DFT results

calcium orthostannate in Pbam by rigid-ion Morse (force field) -> lowest optical phonon at the zone centre (negative if imaginary) 93.32 cm⁻¹